Calculated properties

1. Al-terminated CsCl-type NiAl(100) with one surface Al vacancy per cell, slab cell with in-plane area A = 131 Å^2: r2SCAN + Boltzmann transport (remark: this method missed its lab check on pure metals) complement of the specularity parameter, 1 - p (0 for specular scattering) 0.279, Δρ·d per surface, thick-film limit 3.17 μΩ cm nm, σ_diff per defect 33.6 Å², defect contribution to resistivity times film thickness, relative to the clean surface and normalized to 1 defect/nm² 3.83 μΩ cm nm
2. bcc Mo(211) surface with one Cl adatom per surface cell, slab cell with in-plane area A = 146 Å^2: LAK + Boltzmann transport (remark: the same calculation in r2SCAN missed its lab check) complement of the specularity parameter, 1 - p (0 for specular scattering) 0.455, current-direction-averaged slope of film resistivity versus inverse thickness per surface, thick-film limit 5.40 μΩ cm nm, surface-scattering contribution to the resistivity–thickness product per surface, thick-film limit, current along [1-1-1] 4.73 μΩ cm nm, surface-scattering contribution to the resistivity–thickness product per surface, thick-film limit, current along [01-1] 6.07 μΩ cm nm, σ_diff per defect 13.3 Å², defect contribution to resistivity times film thickness, relative to the clean surface and normalized to 1 defect/nm² 1.58 μΩ cm nm
3. Cu-terminated θ-CuAl2(001) with a flat, clean surface, (1×1) surface cell: PBEsol + Boltzmann transport (remark: the same calculation in r2SCAN missed its lab check on pure metals) complement of the specularity parameter, 1 - p (0 for specular scattering) 0.208, Δρ·d per surface, thick-film limit 3.95 μΩ cm nm, drift-momentum loss fraction 1 − p on electron scattering, as calculated before relaxation (specular = 0) 0.205, Δρ·d per surface, thick-film limit, p = 0 18.98 μΩ cm nm
4. P-3m1 Pt2Al3(01-12) with one adsorbed C atom per cell, slab cell with in-plane area A = 151 Å^2: PBEsol with spin–orbit coupling + Boltzmann transport (remark: the same calculation in r2SCAN missed its lab check on pure metals) complement of the specularity parameter, 1 - p (0 for specular scattering) 0.831, current-direction-averaged slope of film resistivity versus inverse thickness per surface, thick-film limit 24.82 μΩ cm nm, surface-scattering contribution to the resistivity–thickness product per surface, thick-film limit, current along [2-1-10] 20.73 μΩ cm nm, surface-scattering contribution to the resistivity–thickness product per surface, thick-film limit, current along [01-1-1] 28.88 μΩ cm nm, σ_diff per defect 43.4 Å², defect contribution to resistivity times film thickness, relative to the clean surface and normalized to 1 defect/nm² 12.96 μΩ cm nm
5. face-centred cubic rhodium (111) with 8.0 × 10¹⁸ fluorine atoms per m², deposited randomly and annealed, averaged over 2 configurations, surface cell area 100 Å²: PBEsol + Boltzmann transport (remark: the same calculation in r2SCAN missed its lab check) complement of the specularity parameter, 1 - p (0 for specular scattering) 0.922, Δρ·d per surface, thick-film limit 4.82 μΩ cm nm
6. face-centred cubic aluminum (111) with 8.1 × 10¹⁸ carbon atoms per m², deposited randomly and annealed, averaged over 2 configurations, surface cell area 111 Å²: LAK + Boltzmann transport (remark: the same calculation in r2SCAN missed its lab check) complement of the specularity parameter, 1 - p (0 for specular scattering) 0.915, Δρ·d per surface, thick-film limit 8.85 μΩ cm nm
7. O-covered bcc W(110) (7.9 O/nm², random deposition followed by annealing), averaged over 2 configurations, surface cell area 114 Å²: r2SCAN + Boltzmann transport (remark: this method missed its lab check) complement of the specularity parameter, 1 - p (0 for specular scattering) 0.568, current-direction-averaged slope of film resistivity versus inverse thickness per surface, thick-film limit 8.26 μΩ cm nm, surface-scattering contribution to the resistivity–thickness product per surface, thick-film limit, current along [001] 11.06 μΩ cm nm, surface-scattering contribution to the resistivity–thickness product per surface, thick-film limit, current along [1-10] 5.46 μΩ cm nm
8. hcp Ru(11-20) dosed at random with N to 7.5 atoms/nm² and then annealed, averaged over 2 configurations, surface cell area 80 Å²: PBEsol + Boltzmann transport (remark: the same calculation in r2SCAN missed its lab check) complement of the specularity parameter, 1 - p (0 for specular scattering) 0.804, current-direction-averaged slope of film resistivity versus inverse thickness per surface, thick-film limit 6.22 μΩ cm nm, surface-scattering contribution to the resistivity–thickness product per surface, thick-film limit, current along [0001] 3.52 μΩ cm nm, surface-scattering contribution to the resistivity–thickness product per surface, thick-film limit, current along [1-100] 8.92 μΩ cm nm
9. CsCl-type IrAl(110) with an ordered adlayer of one H atom per primitive surface cell, (1×1) surface cell: LAK + Boltzmann transport (remark: the same calculation in r2SCAN missed its lab check on pure metals; the layer's order was imposed; the layer has no moiré or disorder to scatter from) complement of the specularity parameter, 1 - p (0 for specular scattering) 0.295, current-direction-averaged slope of film resistivity versus inverse thickness per surface, thick-film limit 14.42 μΩ cm nm, surface-scattering contribution to the resistivity–thickness product per surface, thick-film limit, current along [001] 1.84 μΩ cm nm, surface-scattering contribution to the resistivity–thickness product per surface, thick-film limit, current along [1-10] 26.87 μΩ cm nm
10. CsCl-type ScAl(110) roughened by a half-monolayer strip of its own atoms between two straight steps, steps about 14.3 Å apart, 96 Å² surface cell: LAK + Boltzmann transport (remark: the same calculation in r2SCAN missed its lab check on pure metals; the bare face reconstructs in a wider cell) complement of the specularity parameter, 1 - p (0 for specular scattering) 0.379, current-direction-averaged slope of film resistivity versus inverse thickness per surface, thick-film limit 14.57 μΩ cm nm, Δρ·d per surface (thick-film limit, current along [001], parallel to the steps) 3.97 μΩ cm nm, surface-induced resistivity increment times thickness, Δρs·d, per surface (thick film, transport along [1-10], perpendicular to the steps) 24.91 μΩ cm nm
11. Al-terminated C2/m CuAl(001) with one adsorbed N atom per cell, cut with its top layer 0.22 Å above the next (Al) layer, termination variant 1, 146 Å² surface cell, cell with β = 125°: PBEsol + Boltzmann transport (remark: the same calculation in r2SCAN missed its lab check on pure metals; the bare face reconstructs in this cell) complement of the specularity parameter, 1 - p (0 for specular scattering) 0.739, current-direction-averaged slope of film resistivity versus inverse thickness per surface, thick-film limit 17.13 μΩ cm nm, surface-scattering contribution to the resistivity–thickness product per surface, thick-film limit, current along [010] 11.87 μΩ cm nm, surface-scattering contribution to the resistivity–thickness product per surface, thick-film limit, current along [100] 22.35 μΩ cm nm, σ_diff per defect 26.4 Å², defect contribution to resistivity times film thickness, relative to the clean surface and normalized to 1 defect/nm² 6.11 μΩ cm nm
12. face-centred cubic iridium (100) with 7.6 × 10¹⁸ oxygen atoms per m², deposited randomly and annealed, averaged over 2 configurations, surface cell area 118 Å²: PBEsol + Boltzmann transport (remark: the same calculation in r2SCAN missed its lab check) complement of the specularity parameter, 1 - p (0 for specular scattering) 0.690, Δρ·d per surface, thick-film limit 5.07 μΩ cm nm
13. bcc molybdenum (100) surface beneath a thin Al2O3 film quenched from the melt, surface cell of 159 Å², layer of 50 atoms/nm², ensemble average over 2 samples: r2SCAN + Boltzmann transport (remark: this method missed its lab check; a learned potential made the layer; the bare face reconstructs in this cell) complement of the specularity parameter, 1 - p (0 for specular scattering) 0.843, Δρ·d per surface, thick-film limit 10.79 μΩ cm nm
14. MnP-type NiSi(010) with one adsorbed S atom per cell, 114 Å² surface cell: LAK + Boltzmann transport (remark: the same calculation in r2SCAN missed its lab check on pure metals) complement of the specularity parameter, 1 - p (0 for specular scattering) 0.653, current-direction-averaged slope of film resistivity versus inverse thickness per surface, thick-film limit 14.20 μΩ cm nm, surface-scattering contribution to the resistivity–thickness product per surface, thick-film limit, current along [100] 10.66 μΩ cm nm, surface-scattering contribution to the resistivity–thickness product per surface, thick-film limit, current along [001] 17.74 μΩ cm nm, σ_diff per defect 28.9 Å², defect contribution to resistivity times film thickness, relative to the clean surface and normalized to 1 defect/nm² 6.28 μΩ cm nm
15. Os2Al3-type Ru2Al3(110) with a flat, clean surface, primitive surface cell: PBEsol + Boltzmann transport (remark: the same calculation in r2SCAN missed its lab check on pure metals) complement of the specularity parameter, 1 - p (0 for specular scattering) 0.388, current-direction-averaged slope of film resistivity versus inverse thickness per surface, thick-film limit 19.19 μΩ cm nm, surface-scattering contribution to the resistivity–thickness product per surface, thick-film limit, current along [1-10] 15.59 μΩ cm nm, surface-scattering contribution to the resistivity–thickness product per surface, thick-film limit, current along [001] 22.78 μΩ cm nm, drift-momentum loss fraction 1 − p on electron scattering, as calculated before relaxation (specular = 0) 0.399, Δρ·d per surface, thick-film limit, p = 0 49.52 μΩ cm nm
16. single S atom adsorbed on the fcc Cu(110) surface in each periodic cell, slab cell with in-plane area A = 108 Å^2: PBEsol + Boltzmann transport (remark: the same calculation in r2SCAN missed its lab check) complement of the specularity parameter, 1 - p (0 for specular scattering) 0.426, current-direction-averaged slope of film resistivity versus inverse thickness per surface, thick-film limit 5.58 μΩ cm nm, surface-scattering contribution to the resistivity–thickness product per surface, thick-film limit, current along [1-10] 4.78 μΩ cm nm, surface-scattering contribution to the resistivity–thickness product per surface, thick-film limit, current along [001] 6.37 μΩ cm nm, σ_diff per defect 34.0 Å², defect contribution to resistivity times film thickness, relative to the clean surface and normalized to 1 defect/nm² 4.46 μΩ cm nm
17. L10 TiAl(111) roughened by 0.5 monolayer of its own atoms on random lattice sites, averaged over 2 configurations, surface cell area 111 Å²: LAK + Boltzmann transport (remark: the same calculation in r2SCAN missed its lab check on pure metals; a lower electronic state was found but not used) complement of the specularity parameter, 1 - p (0 for specular scattering) 0.870, current-direction-averaged slope of film resistivity versus inverse thickness per surface, thick-film limit 15.86 μΩ cm nm, surface-scattering contribution to the resistivity–thickness product per surface, thick-film limit, current along [1-10] 12.56 μΩ cm nm, surface-scattering contribution to the resistivity–thickness product per surface, thick-film limit, current along [11-2] 19.15 μΩ cm nm
18. C49 TiSi2(001) with a flat, clean surface, (1×1) surface cell: r2SCAN + Boltzmann transport (remark: this method missed its lab check on pure metals) complement of the specularity parameter, 1 - p (0 for specular scattering) 0.230, current-direction-averaged slope of film resistivity versus inverse thickness per surface, thick-film limit 14.72 μΩ cm nm, surface-scattering contribution to the resistivity–thickness product per surface, thick-film limit, current along [100] 16.51 μΩ cm nm, surface-scattering contribution to the resistivity–thickness product per surface, thick-film limit, current along [010] 12.90 μΩ cm nm, drift-momentum loss fraction 1 − p on electron scattering, as calculated before relaxation (specular = 0) 0.214, Δρ·d per surface, thick-film limit, p = 0 64.03 μΩ cm nm
19. L12 Al3Lu(111) under a thin melt-quenched Al2O3 layer, surface cell of 120 Å², layer of 50 atoms/nm², ensemble average over 2 samples: PBEsol + Boltzmann transport (remark: the same calculation in r2SCAN missed its lab check on pure metals; a learned potential made the layer) complement of the specularity parameter, 1 - p (0 for specular scattering) 0.851, Δρ·d per surface, thick-film limit 18.05 μΩ cm nm
20. Al-terminated θ-CuAl2(110) under a thin melt-quenched SiC layer, layer of 44 atoms per nm², mean of 2 samples, cut with its top layer 1.35 Å above the next (Al) layer, termination variant 1, 163 Å² surface cell: PBEsol + Boltzmann transport (remark: the same calculation in r2SCAN missed its lab check on pure metals; a learned potential made the layer) complement of the specularity parameter, 1 - p (0 for specular scattering) 0.879, current-direction-averaged slope of film resistivity versus inverse thickness per surface, thick-film limit 10.98 μΩ cm nm, surface-scattering contribution to the resistivity–thickness product per surface, thick-film limit, current along [001] 9.74 μΩ cm nm, surface-scattering contribution to the resistivity–thickness product per surface, thick-film limit, current along [1-10] 12.22 μΩ cm nm
21. pristine (110) surface of CsCl-type OsSi, (1×1) surface cell: LAK + Boltzmann transport (remark: the same calculation in r2SCAN missed its lab check on pure metals; may not be converged) complement of the specularity parameter, 1 - p (0 for specular scattering) 0.579, current-direction-averaged slope of film resistivity versus inverse thickness per surface, thick-film limit 18.48 μΩ cm nm, surface-scattering contribution to the resistivity–thickness product per surface, thick-film limit, current along [001] 7.13 μΩ cm nm, surface-scattering contribution to the resistivity–thickness product per surface, thick-film limit, current along [1-10] 29.83 μΩ cm nm, drift-momentum loss fraction 1 − p on electron scattering, as calculated before relaxation (specular = 0) 0.585, Δρ·d per surface, thick-film limit, p = 0 31.90 μΩ cm nm
22. Al-terminated L12 Al3Sc(211) with a flat, clean surface, (1×1) surface cell: PBEsol + Boltzmann transport (remark: the same calculation in r2SCAN missed its lab check on pure metals) complement of the specularity parameter, 1 - p (0 for specular scattering) 0.650, current-direction-averaged slope of film resistivity versus inverse thickness per surface, thick-film limit 15.42 μΩ cm nm, surface-scattering contribution to the resistivity–thickness product per surface, thick-film limit, current along [01-1] 12.62 μΩ cm nm, surface-scattering contribution to the resistivity–thickness product per surface, thick-film limit, current along [1-1-1] 18.23 μΩ cm nm, drift-momentum loss fraction 1 − p on electron scattering, as calculated before relaxation (specular = 0) 0.669, Δρ·d per surface, thick-film limit, p = 0 23.74 μΩ cm nm
23. Si-terminated fluorite NiSi2(111) under a thin melt-quenched Al2O3 layer, overlayer: 50 atoms/nm², samples averaged: 2, as-cut height of top layer over next (Ni) layer: 0.78 Å, surface cell: 151 Å²: r2SCAN + Boltzmann transport (remark: this method missed its lab check on pure metals; a learned potential made the layer) complement of the specularity parameter, 1 - p (0 for specular scattering) 0.666, Δρ·d per surface, thick-film limit 20.20 μΩ cm nm
24. pristine (001) surface of CrB-type HfAl, (1×1) surface cell: r2SCAN + Boltzmann transport (remark: this method missed its lab check on pure metals) complement of the specularity parameter, 1 - p (0 for specular scattering) 0.052, current-direction-averaged slope of film resistivity versus inverse thickness per surface, thick-film limit 1.17 μΩ cm nm, surface-scattering contribution to the resistivity–thickness product per surface, thick-film limit, current along [100] 0.46 μΩ cm nm, surface-scattering contribution to the resistivity–thickness product per surface, thick-film limit, current along [010] 1.88 μΩ cm nm, drift-momentum loss fraction 1 − p on electron scattering, as calculated before relaxation (specular = 0) 0.090, Δρ·d per surface, thick-film limit, p = 0 22.55 μΩ cm nm
25. D022 Al3Nb(112) with a flat, clean surface, (1×1) surface cell: LAK + Boltzmann transport (remark: the same calculation in r2SCAN missed its lab check on pure metals) complement of the specularity parameter, 1 - p (0 for specular scattering) 0.674, current-direction-averaged slope of film resistivity versus inverse thickness per surface, thick-film limit 111.12 μΩ cm nm, surface-scattering contribution to the resistivity–thickness product per surface, thick-film limit, current along [11-1] 152.77 μΩ cm nm, surface-scattering contribution to the resistivity–thickness product per surface, thick-film limit, current along [1-10] 69.39 μΩ cm nm, drift-momentum loss fraction 1 − p on electron scattering, as calculated before relaxation (specular = 0) 0.658, Δρ·d per surface, thick-film limit, p = 0 164.88 μΩ cm nm
26. CsCl-type RuAl(110) with an ordered adlayer of one O atom per primitive surface cell, (1×1) surface cell: PBEsol + Boltzmann transport (remark: the same calculation in r2SCAN missed its lab check on pure metals; the layer's order was imposed; the layer has no moiré or disorder to scatter from) complement of the specularity parameter, 1 - p (0 for specular scattering) 0.478, current-direction-averaged slope of film resistivity versus inverse thickness per surface, thick-film limit 5.20 μΩ cm nm, surface-scattering contribution to the resistivity–thickness product per surface, thick-film limit, current along [001] 0.57 μΩ cm nm, surface-scattering contribution to the resistivity–thickness product per surface, thick-film limit, current along [1-10] 9.83 μΩ cm nm
27. Pmmn Cu3Al(100) with one adsorbed H atom per cell, 92 Å² surface cell, with the a axis shorter than b: r2SCAN + Boltzmann transport (remark: this method missed its lab check on pure metals) complement of the specularity parameter, 1 - p (0 for specular scattering) 0.250, current-direction-averaged slope of film resistivity versus inverse thickness per surface, thick-film limit 4.18 μΩ cm nm, surface-scattering contribution to the resistivity–thickness product per surface, thick-film limit, current along [001] 3.72 μΩ cm nm, surface-scattering contribution to the resistivity–thickness product per surface, thick-film limit, current along [010] 4.65 μΩ cm nm, σ_diff per defect 13.3 Å², defect contribution to resistivity times film thickness, relative to the clean surface and normalized to 1 defect/nm² 2.23 μΩ cm nm